Computed values

Compound  Symmetry  Theory  Result
Ba3Zn2Ge2  C2/m  DFT (r2SCAN)  free-carrier plasma energy without interband screening 2.01 eV; unscreened plasma energy (minimum over polarisation directions) 1.49 eV; lowest plasmon energy 9.93 eV; solar-weighted absorptance of an optically thick sample 56 %; visible light transmission (VLT) through a 10 nm film 34 %; hyperbolic window width 0.00 eV
Cu7Ag  P4/mmm  DFT (r2SCAN)  free-carrier plasma energy without interband screening 8.62 eV; plasmonic FOM (−Re ε/Im ε) at 633 nm 1.4; solar-weighted absorptance of an optically thick sample 19 %; visible light transmission (VLT) through a 10 nm film 41 %; hyperbolic window width 0.00 eV; average interband ε₂ between 800 and 2500 nm 2.8
CrB-type HfAl  -  DFT (r2SCAN)  free-carrier plasma energy without interband screening 4.82 eV; unscreened plasma energy (minimum over polarisation directions) 3.55 eV; lowest plasmon energy 17.16 eV; solar-weighted absorptance of an optically thick sample 46 %; visible light transmission (VLT) through a 10 nm film 27 %; hyperbolic window width 0.00 eV
ScPd2Cu2  C2/m  DFT (r2SCAN)  free-carrier plasma energy without interband screening 5.13 eV; unscreened plasma energy (minimum over polarisation directions) 4.78 eV; lowest plasmon energy 9.32 eV; solar-weighted absorptance of an optically thick sample 42 %; visible light transmission (VLT) through a 10 nm film 25 %; hyperbolic window width 0.00 eV